Calculated properties

1. 4H-SiC (P63mc, #186), hydrogen-for-carbon substitution (HC), 4H polytype, quasi-cubic (k) C site, charge +1, H relaxed off the site, no free-carrier scattering, 1e20 defects/cm³: PBEsol (partly with r2SCAN force constants) + T-matrix and Boltzmann transport (remark: the same calculation in r2SCAN missed its lab check on dopants that give free carriers; the defect's scattering is probably a little low; from a small supercell, whose images affect the defect strongly; rough, as an atom is too loosely held to be harmonic) average phonon-defect relaxation rate 1/τ at 2 THz, force-constant change only 7.5 ns⁻¹, average phonon-defect relaxation rate 1/τ at 3 THz, force-constant change only 270 ns⁻¹, average phonon-defect relaxation rate 1/τ at 4 THz, force-constant change only 120 ns⁻¹, average phonon-defect relaxation rate 1/τ at 6 THz, force-constant change only 210 ns⁻¹, average phonon-defect relaxation rate 1/τ at 8 THz, force-constant change only 140 ns⁻¹, average phonon-defect relaxation rate 1/τ at 12 THz, force-constant change only 110 ns⁻¹